DFT results

Fr2PdBr6(1 1 1) slab (space group Fm-3m), 12.4 Å thick film by BEEF-vdW (remark: doubtful: it includes the strain energy of another functional's geometry) => E_surf 0.13 J m⁻²
SrCaMg2Hg4Al4 (space group C2/m) by MS0 => calculated bandgap 0.00 eV
BaAl2Se4 (space group Cccm) by AM05 => hole conductivity effective mass (directional harmonic mean) 0.691 m0
MnAu2Sn6(0 0 1) slab (space group Immm), 21.4 Å thick film by HSE06 hybrid DFT => magnetic moment 0.37 Bohr magnetons per atom
Sc3CoCu2 (space group Cmmm), neutral scandium vacancy (V(Sc)) (8-fold site), 24-atom cell, μi = μi(pure element) by r2SCAN meta-GGA => E_f 2.49 eV
CrRh6Sn (space group P4/mmm), neutral tin vacancy (V(Sn)), 32-atom cell, μi = μi(pure element) by DFT (PBEsol) => E_f 3.78 eV
Sc3Cu4Sn2 (space group P31m), neutral antisite tin on the scandium sublattice (Sn(Sc)), 27-atom simulation cell by HSE06 hybrid DFT => D(E) averaged from about 0.4 eV below to about 0.4 eV above EF 0.392 states/eV per atom
HfNb2WC3 (space group R3m), zirconium incorporated on the niobium sublattice (Zr(Nb)) (3-fold site), substituted fraction x = 1/14 by HSE06 hybrid DFT => D(E) averaged from about 0.4 eV below to about 0.4 eV above EF 0.289 states/eV per atom
In3Sn(1 1 1) slab (space group Pm-3m), 5.4 Å thick film by r2SCAN+SOC (remark: doubtful) => electron work function 4.11 eV
ScCuSe2 (space group P2/m), Br substituting for Se (next to 2 Cu and 3 Sc), 25% Br by HSE06 hybrid DFT => calculated widest band gap in the vicinity of the Fermi level 0.475 eV, calculated HOMO-LUMO gap 0.000 eV
Sc2PTe2 (space group R-3m), sheet, 3 layers by DFT-LDA => D(E) averaged from about 0.2 eV below to about 0.2 eV above EF 0.518 states/eV per atom
Mg6GaO8 (space group Fm-3m), neutral Mg interstitial, 30-atom cell by r2SCAN meta-GGA => maximum atomic displacement in the host lattice 0.155 Å